Calculated properties

The (10-10) surface of Y2In (space group P63/mmc) (9.2 Å film) was studied in PET-OMat-S (machine-learned potential), where its γ_surf equals 1.01 J/m^2.
The (11-20) surface of In2AlAsSb2 (space group P3m1, no. 156) (film 6.6 angstroms in thickness) was studied in DFT-PBEsol, where its γ_surf equals 0.46 J/m^2.
The (010) surface of ordered Hf0.5Zr0.5O2 (space group Pc, no. 7) (film 10.1 angstroms in thickness) was studied in SevenNet-l3i5 (machine-learned potential), where its γ_surf equals 1.60 J/m^2.
Within SevenNet-l3i5 (machine-learned potential), the (111) surface of Cu3Au-type Ag3Au (film 7.0 angstroms in thickness) is found to have a γ_surf of 0.73 J/m^2.
Within DFT-PBE, the (10-10) surface of Ta2VC3 (tantalum vanadium carbide) (space group P-3m1, no. 164) (film 5.4 angstroms in thickness) is found to have a γ_surf of 3.25 J/m^2.
The (001) surface of LiAlO2 (lithium aluminum oxide) (space group P41212, no. 92) (film 9.4 angstroms in thickness) was studied in SevenNet-l3i5 (machine-learned potential), where its γ_surf equals 1.59 J/m^2.
Within DFT-PBEsol, the (11-20) surface of Y2ScAlO6 (space group P-6m2) (3.5 Å film) is found to have a γ_surf of 1.04 J/m^2.
Within DFT-PBEsol, the (110) surface of VNiSi (vanadium nickel silicide) (space group F-43m, no. 216) (film 5.7 angstroms in thickness) is found to have a γ_surf of 2.23 J/m^2.
Within SCAN, the (11-20) surface of ordered SnS0.5Te0.5 (space group R-3m, no. 166) (film 4.3 angstroms in thickness) (remark: doubtful: it includes the strain energy of another functional's geometry) is found to have a γ_surf of 0.13 J/m^2.
The (10-10) surface of ε-TaN (space group P-62m, no. 189) (film 12.1 angstroms in thickness) was studied in DFT-PBE, where its γ_surf equals 2.65 J/m^2.
The (010) surface of CdZnSSe (space group Pmc21, no. 26) (film 7.0 angstroms in thickness) was studied in DFT (LDA) (remark: doubtful: it includes the strain energy of another functional's geometry), where its γ_surf equals 0.50 J/m^2.
Within r²SCAN+D3(BJ), the (001) surface of anhydrite II (CaSO4) (film 10.5 angstroms in thickness) (remark: doubtful: it includes the strain energy of another functional's geometry) is found to have a γ_surf of 0.56 J/m^2.
Within DFT-PBE, the (0001) surface of Mg3Au (space group P63/mmc) (17.2 Å film) is found to have a γ_surf of 0.87 J/m^2.
Within DFT-PBEsol, the (11-20) surface of WC-type MoN (film 8.5 angstroms in thickness) is found to have a γ_surf of 2.25 J/m^2.
Within PBE+D3, the (11-20) surface of 2H-GaAs (film 10.0 angstroms in thickness) (remark: doubtful: it includes the strain energy of another functional's geometry) is found to have a γ_surf of 0.69 J/m^2. In the lab, GaAs (F-43m) shows a surface energy of 0.76 J/m² (single crystal, (110) face, double cantilever beam).
The (11-20) surface of ScZnInO4 (scandium zinc indium oxide) (space group R3m, no. 160) (film 5.1 angstroms in thickness) was studied in DFT-r2SCAN (remark: doubtful: it includes the strain energy of another functional's geometry), where its γ_surf equals 1.29 J/m^2.